First-principles data

Compound & System & Functional & Remark & lg θ_eq for molecular adsorption at 250 °C, with no reactions considered \\
\hline
amorphous SiO2 with 4.1 OH per nm² & bis(ethylcyclopentadienyl)ruthenium adsorbed on a full inhibitor layer of (3-aminopropyl)triethoxysilane (bound by APTES + H* → SiC7H18NO2* + C2H6O; 1.4 per nm²), less one molecule per cell,, 1.45 nm² cell, gas at 10 Pa & transition-state theory on r2SCAN+rVV10 & not checked against measurements; one patch of a glass that a learned potential made; the slab has a lower form; with estimated vibrations & -3.6 \\
β-Si3N4(0001) with 6.0 Si-H and 6.0 NH per nm² & Mo(CO)6 adsorbed, 1.50 nm² cell, gas at 10 Pa & transition-state theory on r2SCAN+rVV10 & not checked against measurements & -9.0 \\